Calculated properties

HSE06 run on 4H-SiC, complex of a vanadium dopant on a Si site and a Be dopant on a Si site, in its lowest form at each charge (remark: not checked against measurements) finished: ΔE^f (q = 0, hydrostatic, ΔV/V0 = -1.5%) = 25 meV, ΔE^f (q = 0, hydrostatic, ΔV/V0 = +1.5%) = -31 meV, strain-induced shift in formation energy under -2% in-plane biaxial strain on (001), charge state q = 0 = 49 meV, strain-induced shift in formation energy under +2% in-plane biaxial strain on (001), charge state q = 0 = -183 meV, E_form(ε = -1%) − E_form(ε = 0), uniaxial σ ∥ [100], q = 0, lowest-energy orientation = -1 meV, E_form(ε = +1%) − E_form(ε = 0), uniaxial σ ∥ [100], q = 0, lowest-energy orientation = -40 meV